Computed values

| Compound | System | Theory | Remark | Passivation reaction energy (negative if exothermic) exchanging atoms with rhombohedral Sb and Si (Fermi level at mid-gap of Si0.5Ge0.5) [eV] |
|---|---|---|---|---|
| Si dangling bond (backed by three O) with Sb in place of the Si near the interface of SiO2 on Si0.5Ge0.5(001) strained to Si | 3.2 Å into the amorphous SiO2 from interface 2 | DFT-r2SCAN | one site in one model; not checked against measurements | 1.49 |